Calculated properties

IrCoGa2 (space group #123); r2SCAN+rVV10; electronic density of states near the Fermi level (within about 0.2 eV) 0.282 states/eV per atom; Fermi-surface average of v_F 6.058 10⁵ m/s; spin polarization near E_F 26.95 %; max. atomic spin moment m_s 0.802 μB
CrRu2 (space group #12), (001) surface, film thickness 18.1 Å; DFT (r2SCAN) (remark: doubtful: the run may have ended in a false, metastable or unconverged electronic or spin state); electronic density of states near the Fermi level (within about 0.2 eV) 1.052 states/eV per atom; spin polarization near E_F 8.71 %; max. atomic spin moment m_s 2.063 μB
HfGa2 (space group #65), (010) surface, film thickness 12.7 Å; TM; electronic density of states near the Fermi level (within about 0.2 eV) 0.328 states/eV per atom
Mn2Fe5Al (space group #139), (100) surface, film thickness 9.7 Å; DFT (PBEsol); electronic density of states near the Fermi level (within about 0.2 eV) 1.321 states/eV per atom; spin polarization near E_F 18.62 %; max. atomic spin moment m_s 2.431 μB
IrNi5Zn4 (space group P4/mmm), (101) surface, 10.4 Å film; DFT (PBEsol); electronic density of states near the Fermi level (within about 0.2 eV) 0.766 states/eV per atom
Ta4WRu (space group #123), (110) surface, film thickness 9.0 Å; DFT (r2SCAN); electronic density of states near the Fermi level (within about 0.2 eV) 0.758 states/eV per atom
GeSeTe (space group #25); vdW-DF3-opt2; electronic density of states near the Fermi level (within about 0.2 eV) 0.334 states/eV per atom; Fermi-surface average of v_F 5.167 10⁵ m/s
TiMnSb (space group Pnma), (010) surface, 7.6 Å film; BLYP (remark: doubtful); electronic density of states near the Fermi level (within about 0.2 eV) 0.600 states/eV per atom; spin polarization near E_F -74.58 %; max. atomic spin moment m_s 3.459 μB